Simulation summary

With r²SCAN, we obtain for tetragonal Ga8As7Sb [P-4m2] a formation enthalpy of -0.41 eV per atom.